Relaxed structures from a DFT study of Sb on Ge's site next to a vacancy of Ge in Ge (Fd-3m)

They can include metastable forms and reference structures, such as a clean host or a free molecule. Learned potentials proposed many of the starting structures, and made any amorphous part.

A periodic cell (Ge254Sb, charge -2, net moment 1 μB), relaxed in r2SCAN:
255
Lattice="-11.352 11.352 11.352 11.352 -11.352 11.352 11.352 11.352 -11.352" pbc="T T T"
Ge 8.511 8.514 -8.504
Ge 11.337 11.323 -8.523
Ge 12.763 7.098 -7.088
Ge 9.902 9.949 -7.073
Ge 7.143 12.763 -7.073
Ge 8.513 5.68 -5.674
Ge 14.189 5.676 -5.675
Ge 5.679 8.517 -5.668
Ge 11.35 8.529 -5.675
Ge 5.709 14.192 -5.67
Ge 8.577 11.412 -5.593
Ge 7.093 4.259 -4.257
Ge 12.773 4.258 -4.251
Ge 9.932 7.104 -4.257
Ge 7.113 9.946 -4.27
Ge 4.275 12.774 -4.26
Ge 12.749 9.948 -4.225
Ge 11.268 11.411 -2.9
Ge 8.58 14.121 -2.904
Ge 2.832 2.839 -2.832
Ge 8.515 2.838 -2.84
Ge 14.197 2.839 -2.828
Ge 5.673 5.676 -2.835
Ge 11.35 5.68 -2.837
Ge 2.838 8.517 -2.838
Ge 8.51 8.521 -2.834
Ge 14.18 8.514 -2.836
Ge 5.691 11.351 -2.837
Ge 2.847 14.189 -2.843
Ge 1.412 1.424 -1.408
Ge 7.096 1.421 -1.421
Ge 12.772 1.418 -1.416
Ge 18.445 1.419 -1.412
Ge 4.253 4.26 -1.414
Ge 9.933 4.259 -1.417
Ge 15.624 4.255 -1.4
Ge 1.419 7.102 -1.418
Ge 7.096 7.096 -1.42
Ge 12.771 7.093 -1.41
Ge 4.262 9.939 -1.424
Ge 9.946 9.945 -1.436
Ge 1.422 12.775 -1.423
Ge 7.117 12.789 -1.442
Ge 4.266 15.609 -1.421
Ge 2.836 -0.001 0.001
Ge 8.514 0.002 0.003
Ge 14.195 0.001 0.005
Ge 19.866 0.009 0.012
Ge 0.003 2.84 0.027
Ge 5.677 2.838 -0.002
Ge 11.352 2.839 0.003
Ge 17.055 2.843 0.031
Ge 2.831 5.681 0.003
Ge 8.511 5.676 0.003
Ge 14.193 5.674 0.008
Ge -0.004 8.511 0.009
Ge 5.675 8.516 0
Ge 11.343 8.516 -0.003
Ge 2.839 11.355 -0.002
Ge 8.513 11.351 -0.015
Ge 5.684 14.182 -0.008
Ge 2.841 17.022 -0.004
Ge -0.001 19.861 -0.001
Ge 7.093 -1.419 1.421
Ge 18.446 -1.418 1.425
Ge -1.432 1.43 1.449
Ge 4.259 1.419 1.416
Ge 9.93 1.422 1.424
Ge 15.62 1.417 1.428
Ge 1.414 4.284 1.44
Ge 7.09 4.26 1.423
Ge 12.774 4.254 1.426
Ge -1.402 7.081 1.442
Ge 4.256 7.102 1.42
Ge 9.934 7.094 1.421
Ge 1.421 9.938 1.416
Ge 7.099 9.939 1.414
Ge -1.42 12.771 1.42
Ge 4.26 12.776 1.416
Ge 1.418 15.609 1.419
Ge 4.258 18.443 1.418
Ge 1.421 21.277 1.42
Ge 14.193 -2.836 2.837
Ge 5.674 -0.001 2.839
Ge 11.353 0 2.839
Ge 2.852 2.847 2.824
Ge 8.508 2.839 2.843
Ge 14.199 2.839 2.844
Ge 5.672 5.681 2.844
Ge 11.35 5.674 2.842
Ge -2.836 8.504 2.843
Ge 2.836 8.522 2.84
Ge 8.513 8.517 2.838
Ge -0.003 11.349 2.84
Ge 5.678 11.355 2.837
Ge 2.837 14.188 2.838
Ge -0.002 17.028 2.838
Ge 2.838 19.856 2.838
Ge 17.048 0.013 2.855
Ge -0.037 5.639 2.904
Ge -2.735 2.881 2.959
Ge 1.43 7.089 4.245
Ge 4.256 -1.427 4.254
Ge 9.93 -1.418 4.258
Ge 15.618 -1.418 4.257
Ge 7.084 1.424 4.264
Ge 12.775 1.418 4.258
Ge 4.236 4.283 4.262
Ge 9.93 4.257 4.262
Ge 15.626 4.25 4.266
Ge -4.233 7.077 4.276
Ge 7.094 7.102 4.257
Ge 12.774 7.094 4.258
Ge -1.416 9.925 4.263
Ge 4.26 9.938 4.255
Ge 9.935 9.937 4.254
Ge 1.418 12.771 4.258
Ge 7.099 12.775 4.253
Ge -1.425 15.61 4.255
Ge 4.257 15.609 4.258
Sb 1.16 1.67 4.515
Ge -1.166 4.117 4.523
Ge 14.186 -5.678 5.678
Ge 5.676 -2.843 5.676
Ge 11.352 -2.837 5.677
Ge 2.846 -0.029 5.691
Ge 8.508 0.001 5.677
Ge 14.199 0.004 5.678
Ge 5.649 2.84 5.673
Ge 11.352 2.836 5.677
Ge -2.783 5.633 5.653
Ge 2.77 5.638 5.711
Ge 8.506 5.676 5.679
Ge 14.198 5.675 5.674
Ge -5.667 8.508 5.673
Ge -0.002 8.494 5.677
Ge 5.666 8.511 5.679
Ge 11.351 8.515 5.676
Ge -2.839 11.35 5.674
Ge 2.835 11.349 5.679
Ge 8.513 11.353 5.677
Ge -0.001 14.19 5.677
Ge 5.678 14.19 5.677
Ge 1.154 4.118 6.845
Ge -1.186 1.654 6.864
Ge 7.097 -7.096 7.099
Ge 12.765 -7.095 7.098
Ge 4.254 -4.256 7.102
Ge 9.932 -4.257 7.098
Ge 15.607 -4.257 7.094
Ge 7.087 -1.416 7.099
Ge 12.774 -1.415 7.093
Ge 4.226 1.429 7.107
Ge 9.929 1.419 7.097
Ge -4.215 4.252 7.108
Ge 7.078 4.254 7.091
Ge 12.775 4.256 7.093
Ge -7.087 7.092 7.098
Ge -1.432 7.086 7.107
Ge 4.233 7.081 7.078
Ge 9.93 7.095 7.096
Ge -4.261 9.935 7.098
Ge 1.413 9.925 7.091
Ge 7.091 9.932 7.094
Ge -1.419 12.77 7.095
Ge 4.256 12.771 7.096
Ge 2.717 2.879 8.412
Ge 8.516 -8.512 8.523
Ge 5.678 -5.676 8.52
Ge 11.348 -5.676 8.522
Ge 8.51 -2.838 8.519
Ge 5.664 0.009 8.514
Ge 11.351 0.001 8.515
Ge 8.505 2.84 8.511
Ge 0.021 5.634 8.46
Ge -5.661 5.665 8.505
Ge 5.652 5.673 8.507
Ge 11.352 5.673 8.511
Ge -8.512 8.511 8.511
Ge -2.837 8.519 8.513
Ge 2.832 8.504 8.511
Ge 8.509 8.514 8.518
Ge 0.002 11.35 8.514
Ge -5.679 11.354 8.513
Ge 5.674 11.353 8.518
Ge 9.936 -7.098 9.949
Ge 7.099 -4.262 9.945
Ge 4.251 -1.418 9.934
Ge 9.933 -1.419 9.936
Ge 1.397 1.41 9.886
Ge 7.088 1.419 9.934
Ge 4.199 4.239 9.88
Ge -1.432 4.252 9.892
Ge 9.928 4.256 9.931
Ge -4.255 7.094 9.931
Ge 1.4 7.077 9.909
Ge 7.082 7.089 9.928
Ge 12.771 7.091 9.931
Ge -7.097 9.933 9.934
Ge -1.422 9.935 9.936
Ge 4.251 9.929 9.931
Ge 9.929 9.936 9.941
Ge 2.821 0.013 11.332
Ge -0.006 2.84 11.319
Ge 5.644 2.843 11.325
Ge 11.351 2.838 11.35
Ge -2.829 5.665 11.337
Ge 2.827 5.672 11.333
Ge 8.508 5.676 11.349
Ge -5.674 8.51 11.35
Ge 0.002 8.508 11.343
Ge 8.52 -5.679 11.375
Ge 5.674 -2.837 11.354
Ge 8.51 0.001 11.354
Ge 5.674 8.515 11.353
Ge 7.148 -7.113 12.829
Ge 4.266 -4.263 12.779
Ge 1.419 -1.418 12.762
Ge 7.097 -1.423 12.776
Ge -1.416 1.422 12.753
Ge 4.248 1.417 12.76
Ge -4.255 4.257 12.762
Ge 1.409 4.25 12.754
Ge 7.076 4.255 12.756
Ge -1.422 7.092 12.763
Ge 4.248 7.089 12.762
Ge 9.926 7.096 12.774
Ge 1.417 9.93 12.769
Ge 5.695 -5.68 14.2
Ge 2.839 -2.836 14.187
Ge -0.002 0.003 14.181
Ge 5.671 0.001 14.185
Ge -2.834 2.837 14.181
Ge 2.831 2.839 14.181
Ge 8.504 2.839 14.182
Ge -5.672 5.67 14.187
Ge 0.002 5.675 14.182
Ge 5.668 5.674 14.187
Ge -2.836 8.511 14.187
Ge 4.259 -1.422 15.611
Ge 1.417 1.418 15.605
Ge 7.092 1.418 15.608
Ge -1.417 4.256 15.604
Ge 4.25 4.254 15.606
Ge -4.255 7.091 15.609
Ge 1.418 7.095 15.606
Ge 7.086 7.093 15.608
Ge 2.836 0 17.026
Ge -0.002 2.836 17.027
Ge 5.672 2.839 17.027
Ge -2.835 5.673 17.028
Ge 1.418 -1.418 18.449
Ge 4.251 1.422 18.449
Ge -1.421 1.419 18.45
Ge -0.002 0.001 19.872

A periodic cell (Ge438Sb, net moment 1 μB), relaxed in r2SCAN:
439
Lattice="-14.19 8.514 17.028 -8.514 -17.028 -14.19 5.676 -5.676 22.7039" pbc="T T T"
Ge -8.517 -17.03 -11.349
Ge -7.098 -15.611 -9.931
Ge -8.518 -14.193 -8.513
Ge -5.679 -11.351 -8.516
Ge -7.101 -18.452 -7.093
Ge -9.94 -15.616 -7.093
Ge -12.772 -12.771 -7.097
Ge -7.099 -12.772 -7.095
Ge -8.53 -17.044 -5.675
Ge -11.355 -14.192 -5.676
Ge -5.683 -14.195 -5.677
Ge -8.516 -11.35 -5.678
Ge -5.679 -8.511 -5.679
Ge -7.106 -15.618 -4.258
Ge -15.609 -12.771 -4.259
Ge -9.936 -12.771 -4.259
Ge -7.098 -9.931 -4.259
Ge -4.261 -7.092 -4.258
Ge -5.679 -17.031 -2.841
Ge -8.516 -14.19 -2.841
Ge -17.027 -11.352 -2.838
Ge -5.677 -11.351 -2.84
Ge -11.352 -11.347 -2.843
Ge -8.516 -8.511 -2.841
Ge -5.68 -5.674 -2.84
Ge -7.1 -18.449 -1.422
Ge -9.934 -15.609 -1.42
Ge -4.259 -15.611 -1.423
Ge -12.772 -12.768 -1.421
Ge -7.096 -12.771 -1.42
Ge -15.608 -9.933 -1.418
Ge -9.934 -9.932 -1.421
Ge -4.26 -9.932 -1.419
Ge -7.098 -7.094 -1.419
Ge -4.26 -4.257 -1.42
Ge -5.678 -19.868 -0.004
Ge -8.516 -17.028 -0.001
Ge -11.353 -14.189 -0.002
Ge -5.676 -14.192 -0.003
Ge -14.188 -11.351 0.002
Ge -8.513 -11.35 -0.001
Ge -2.839 -11.352 -0.001
Ge -17.023 -8.514 0.004
Ge -11.349 -8.511 0.001
Ge -5.678 -8.514 0.001
Ge -8.514 -5.676 0.002
Ge -2.842 -5.677 0.001
Ge -5.679 -2.841 0.002
Ge -4.259 -18.449 1.415
Ge -7.095 -15.607 1.421
Ge -15.608 -12.769 1.422
Ge -9.931 -12.768 1.421
Ge -4.258 -12.773 1.417
Ge -18.446 -9.932 1.422
Ge -12.768 -9.93 1.422
Ge -7.096 -9.933 1.422
Ge -15.601 -7.095 1.426
Ge -9.93 -7.097 1.424
Ge -4.26 -7.096 1.422
Ge -7.094 -4.261 1.424
Ge -1.424 -4.26 1.422
Ge -4.26 -1.424 1.423
Ge -5.675 -17.029 2.835
Ge -14.187 -14.189 2.839
Ge -8.513 -14.185 2.842
Ge -2.838 -14.191 2.838
Ge -17.025 -11.35 2.843
Ge -5.673 -11.355 2.835
Ge -11.347 -11.348 2.842
Ge -19.867 -8.514 2.84
Ge -14.178 -8.513 2.85
Ge -8.506 -8.51 2.845
Ge -2.836 -8.518 2.836
Ge -11.348 -5.676 2.842
Ge -5.68 -5.684 2.846
Ge -8.514 -2.841 2.842
Ge -2.844 -2.844 2.844
Ge -4.259 -21.285 4.255
Ge -7.095 -18.446 4.256
Ge -9.93 -15.605 4.261
Ge -4.258 -15.61 4.257
Ge -12.765 -12.766 4.261
Ge -7.092 -12.762 4.266
Ge -15.604 -9.93 4.263
Ge -9.923 -9.928 4.268
Ge -4.254 -9.937 4.252
Ge -18.447 -7.096 4.259
Ge -12.75 -7.096 4.276
Ge -7.09 -7.1 4.28
Ge -1.428 -7.098 4.264
Ge -15.608 -4.258 4.256
Ge -9.928 -4.262 4.262
Ge -4.262 -4.267 4.269
Ge -7.094 -1.442 4.277
Ge -1.424 -1.425 4.261
Ge -4.26 1.412 4.261
Ge -5.675 -19.866 5.676
Ge -8.511 -17.028 5.678
Ge -2.835 -17.027 5.675
Ge -11.345 -14.183 5.68
Ge -5.672 -14.189 5.675
Ge -2.835 -11.354 5.673
Ge -14.181 -11.347 5.681
Ge -8.502 -11.335 5.691
Ge -17.027 -8.513 5.68
Ge -11.318 -8.507 5.705
Ge -5.658 -8.529 5.684
Ge -19.867 -5.676 5.677
Ge -14.188 -5.677 5.674
Ge -8.514 -5.674 5.694
Ge -2.853 -5.69 5.69
Ge -5.686 -2.877 5.709
Ge -11.35 -2.841 5.675
Ge -0.008 -2.844 5.682
Ge -8.513 -0.003 5.674
Ge -2.845 -0.01 5.681
Ge -4.257 -18.446 7.096
Ge -12.765 -15.603 7.098
Ge -7.094 -15.604 7.097
Ge -15.602 -12.764 7.1
Ge -9.921 -12.756 7.102
Ge -4.256 -12.771 7.095
Ge -18.449 -9.933 7.097
Ge -12.754 -9.924 7.103
Ge -7.104 -9.892 7.134
Ge -1.418 -9.934 7.095
Ge -15.606 -7.095 7.098
Ge -4.294 -7.08 7.133
Ge -18.448 -4.257 7.095
Ge -12.77 -4.261 7.093
Ge -1.433 -4.268 7.101
Ge -15.609 -1.419 7.096
Ge -9.929 -1.423 7.094
Ge -4.265 -1.438 7.102
Ge -7.095 1.414 7.096
Ge -9.854 -7.123 7.16
Ge -7.061 -4.344 7.167
Ge -2.838 -19.866 8.515
Ge -5.675 -17.026 8.514
Ge -14.173 -14.175 8.515
Ge -8.504 -14.18 8.519
Ge -2.835 -14.189 8.51
Ge -17.026 -11.349 8.517
Ge -11.309 -11.311 8.521
Ge -5.659 -11.337 8.503
Ge -19.869 -8.516 8.516
Ge -14.18 -8.508 8.519
Ge -2.851 -8.529 8.501
Ge -17.028 -5.676 8.514
Ge -11.337 -5.68 8.497
Ge -0.01 -5.684 8.518
Ge -8.508 -2.857 8.498
Ge -2.88 -2.883 8.522
Ge -14.188 -2.839 8.513
Ge -11.35 -0.005 8.513
Ge -5.681 -0.011 8.517
Ge -8.513 2.836 8.512
Ge -8.27 -8.336 8.669
Ge -5.859 -5.946 8.683
Ge -4.259 -21.287 9.935
Ge -7.095 -18.447 9.934
Ge -1.42 -18.446 9.934
Ge -9.927 -15.603 9.932
Ge -4.257 -15.604 9.933
Ge -1.424 -12.766 9.932
Ge -12.744 -12.746 9.933
Ge -7.087 -12.747 9.929
Ge -15.605 -9.929 9.933
Ge -9.844 -9.854 9.907
Ge -18.449 -7.096 9.934
Ge -12.754 -7.089 9.934
Ge -1.441 -7.102 9.928
Ge -15.609 -4.257 9.933
Ge -4.336 -4.349 9.903
Ge 1.413 -4.261 9.93
Ge -9.963 -4.228 9.928
Ge -18.45 -1.418 9.932
Ge -12.779 -1.413 9.935
Ge -7.1 -1.436 9.934
Ge -1.445 -1.445 9.932
Ge -9.933 1.417 9.933
Ge -4.262 1.415 9.931
Ge -4.29 -9.895 9.955
Ge -5.84 -8.34 11.105
Sb -8.28 -5.922 11.101
Ge -5.678 -14.179 11.346
Ge -0.002 -14.187 11.347
Ge -2.849 -11.338 11.339
Ge -11.334 -8.522 11.345
Ge -0.009 -8.511 11.345
Ge -14.186 -5.677 11.348
Ge -2.863 -5.68 11.349
Ge -5.668 -2.86 11.341
Ge -0.008 -2.843 11.349
Ge -8.511 -0.004 11.348
Ge -2.84 -0.004 11.349
Ge -5.678 -19.868 11.355
Ge -8.512 -17.025 11.353
Ge -2.84 -17.027 11.351
Ge -11.344 -14.182 11.351
Ge -14.186 -11.351 11.35
Ge -8.508 -11.325 11.35
Ge -17.027 -8.514 11.352
Ge -17.031 -2.84 11.35
Ge -11.365 -2.825 11.362
Ge -14.198 0.005 11.351
Ge -11.352 2.837 11.351
Ge -5.676 2.837 11.351
Ge -7.059 -9.861 12.693
Ge -4.32 -7.127 12.697
Ge -4.259 -18.448 12.772
Ge -12.767 -15.604 12.768
Ge -7.092 -15.603 12.767
Ge -1.422 -15.606 12.769
Ge -15.608 -12.771 12.769
Ge -9.925 -12.759 12.765
Ge -4.26 -12.758 12.764
Ge -18.448 -9.934 12.768
Ge -12.767 -9.932 12.766
Ge -1.43 -9.929 12.764
Ge -15.607 -7.093 12.769
Ge -9.961 -7.095 12.801
Ge 1.414 -7.097 12.766
Ge -18.452 -4.26 12.77
Ge -12.78 -4.252 12.774
Ge -1.428 -4.263 12.764
Ge -7.093 -4.233 12.797
Ge -15.615 -1.417 12.771
Ge -9.937 -1.41 12.774
Ge -4.258 -1.424 12.766
Ge -12.776 1.421 12.772
Ge -7.097 1.418 12.77
Ge -9.934 4.257 12.772
Ge -11.349 -17.025 14.188
Ge -5.677 -17.025 14.188
Ge -14.187 -14.188 14.188
Ge -8.511 -14.181 14.185
Ge -2.842 -14.183 14.184
Ge -17.026 -11.351 14.187
Ge -11.347 -11.348 14.186
Ge -5.684 -11.317 14.154
Ge -0.006 -11.347 14.184
Ge -14.184 -8.511 14.186
Ge -8.506 -8.524 14.171
Ge -2.869 -8.505 14.156
Ge -17.028 -5.677 14.187
Ge -11.363 -5.661 14.202
Ge -5.664 -5.683 14.171
Ge -0.006 -5.677 14.184
Ge -14.195 -2.835 14.191
Ge -8.526 -2.829 14.198
Ge -2.84 -2.842 14.186
Ge -17.032 0.002 14.189
Ge -11.354 0.005 14.192
Ge -5.677 -0.005 14.185
Ge -14.193 2.84 14.19
Ge -8.513 2.838 14.191
Ge -11.351 5.677 14.191
Ge -9.931 -15.605 15.605
Ge -4.259 -15.605 15.605
Ge -12.768 -12.769 15.607
Ge -7.093 -12.751 15.589
Ge -1.423 -12.767 15.605
Ge -15.606 -9.932 15.605
Ge -9.926 -9.932 15.606
Ge -4.262 -9.927 15.595
Ge 1.413 -9.929 15.605
Ge -12.776 -7.092 15.614
Ge -7.097 -7.091 15.595
Ge -1.437 -7.095 15.589
Ge -15.613 -4.256 15.61
Ge -9.937 -4.251 15.619
Ge -4.256 -4.26 15.607
Ge 1.415 -4.258 15.604
Ge -12.773 -1.417 15.609
Ge -7.096 -1.414 15.613
Ge -1.42 -1.419 15.609
Ge -15.612 1.42 15.61
Ge -9.935 1.423 15.613
Ge -4.257 1.419 15.608
Ge -12.773 4.258 15.611
Ge -8.514 -17.025 17.026
Ge -11.35 -14.188 17.026
Ge -5.677 -14.178 17.016
Ge -8.511 -11.351 17.025
Ge -14.187 -11.35 17.026
Ge -2.843 -11.346 17.02
Ge -17.027 -8.515 17.024
Ge -11.347 -8.512 17.023
Ge -5.679 -8.509 17.018
Ge -0.012 -8.51 17.016
Ge -14.194 -5.675 17.031
Ge -8.51 -5.677 17.024
Ge -2.838 -5.677 17.025
Ge 2.836 -5.676 17.025
Ge -11.354 -2.833 17.033
Ge -5.676 -2.839 17.024
Ge 0 -2.839 17.026
Ge -14.189 0.001 17.027
Ge -8.513 0.005 17.032
Ge -2.837 0.001 17.028
Ge -11.352 2.841 17.032
Ge -14.195 5.675 17.03
Ge -12.77 -15.608 18.446
Ge -7.096 -15.603 18.439
Ge -15.607 -12.77 18.446
Ge -9.931 -12.771 18.446
Ge -4.259 -12.767 18.442
Ge -12.768 -9.931 18.444
Ge -7.093 -9.93 18.442
Ge -1.424 -9.93 18.442
Ge -15.612 -7.096 18.448
Ge -9.931 -7.093 18.445
Ge -4.26 -7.096 18.443
Ge 1.412 -7.094 18.44
Ge -12.773 -4.256 18.449
Ge -7.095 -4.256 18.447
Ge -1.419 -4.258 18.446
Ge -15.608 -1.419 18.445
Ge -4.256 -1.418 18.447
Ge -12.775 7.093 18.449
Ge -9.933 -1.414 18.451
Ge -12.773 1.421 18.45
Ge -7.093 1.424 18.452
Ge -9.933 4.26 18.452
Ge -14.187 -14.189 19.867
Ge -8.512 -14.189 19.865
Ge -17.028 -11.352 19.864
Ge -11.349 -11.351 19.865
Ge -5.676 -11.349 19.864
Ge -14.188 -8.514 19.864
Ge -8.512 -8.514 19.864
Ge -2.84 -8.513 19.864
Ge 2.832 -8.513 19.862
Ge -11.35 -5.675 19.864
Ge -5.674 -5.676 19.865
Ge -0.001 -5.677 19.866
Ge -14.189 -2.837 19.866
Ge -8.512 -2.836 19.866
Ge -2.837 -2.838 19.866
Ge -11.35 0.003 19.868
Ge -5.672 0.003 19.867
Ge -14.196 2.836 19.871
Ge -8.51 2.843 19.871
Ge -11.356 5.676 19.87
Ge -12.767 -12.771 21.286
Ge -7.093 -12.77 21.284
Ge -15.608 -9.933 21.284
Ge -9.931 -9.933 21.284
Ge -4.257 -9.934 21.285
Ge -12.769 -7.095 21.284
Ge -7.093 -7.096 21.284
Ge -1.42 -7.097 21.285
Ge 4.252 -7.096 21.284
Ge -15.608 -4.257 21.285
Ge -9.932 -4.256 21.285
Ge -4.257 -4.258 21.285
Ge 1.418 -4.258 21.286
Ge -12.77 -1.417 21.286
Ge -7.093 -1.416 21.286
Ge -1.418 -1.42 21.287
Ge -9.932 1.423 21.289
Ge -12.777 4.254 21.289
Ge -14.189 -11.353 22.704
Ge -8.512 -11.352 22.705
Ge -11.35 -8.515 22.703
Ge -5.674 -8.515 22.705
Ge -14.186 -5.676 22.702
Ge -8.512 -5.676 22.703
Ge -2.837 -5.677 22.705
Ge 2.836 -5.678 22.706
Ge -11.348 -2.836 22.703
Ge -5.673 -2.837 22.704
Ge 0.001 -2.841 22.708
Ge -14.191 -0.003 22.703
Ge -8.507 0.007 22.705
Ge -2.833 0.003 22.706
Ge -11.354 2.838 22.708
Ge -15.61 -12.772 24.123
Ge -12.77 -9.934 24.122
Ge -7.092 -9.935 24.124
Ge -15.606 -7.095 24.123
Ge -9.931 -7.096 24.122
Ge -4.255 -7.097 24.124
Ge -12.768 -4.256 24.124
Ge -7.094 -4.257 24.122
Ge -1.418 -4.265 24.129
Ge -9.93 -1.415 24.124
Ge -4.255 -1.418 24.122
Ge -12.776 1.419 24.124
Ge -7.085 1.429 24.124
Ge -9.933 4.258 24.123
Ge -11.351 -11.353 25.542
Ge -14.188 -8.515 25.541
Ge -8.512 -8.515 25.541
Ge -11.349 -5.677 25.541
Ge -5.674 -5.677 25.542
Ge -14.19 -2.84 25.538
Ge -8.512 -2.837 25.541
Ge -2.836 -2.838 25.542
Ge -11.354 0 25.541
Ge -5.672 0.003 25.541
Ge -8.513 2.839 25.541
Ge -11.354 5.673 25.543
Ge -0.002 -5.688 25.553
Ge -12.77 -7.095 26.961
Ge -7.094 -7.096 26.961
Ge -9.933 -4.256 26.961
Ge -4.256 -4.258 26.96
Ge -12.776 -1.419 26.96
Ge -7.094 -1.418 26.96
Ge -1.417 -1.419 26.96
Ge -9.935 1.418 26.959
Ge -11.351 -8.514 28.379
Ge -8.513 -5.676 28.379
Ge -11.354 -2.837 28.378
Ge -5.674 -2.838 28.379
Ge -0.001 -2.84 28.382
Ge -8.514 0.001 28.378
Ge -11.354 2.838 28.378
Ge -12.775 -4.255 29.797
Ge -7.094 -4.258 29.8
Ge -9.934 -1.419 29.798
Ge -4.255 -1.418 29.797
Ge -7.094 1.419 29.797
Ge -9.933 4.256 29.795
Ge -11.355 -5.674 31.216
Ge -8.515 -2.838 31.217
Ge -11.354 0.002 31.215
Ge -5.675 0 31.217
Ge -8.513 2.839 31.217
Ge -9.94 -4.252 32.637
Ge -7.096 -1.419 32.636
Ge -9.934 1.419 32.634
Ge -11.358 -2.833 34.054
Ge -8.514 0.001 34.055
Ge -9.936 -1.417 35.474
Ge -7.095 1.42 35.475
Ge -8.515 2.838 36.894
